| compound | symmetry | case | functional | remark | directionally averaged tensile surface stress [N/m] |
|---|---|---|---|---|---|
| (001)-oriented BaSm2S4 surface | Pnma | outermost layer S, subsurface S and Ba | r2SCAN+rVV10 | 4f levels left out | 0.8 |
| BaAu2Al | Pnma | (101) surface, ending in Au over Ba and Au | DFT (r2SCAN) | - | 0.1 |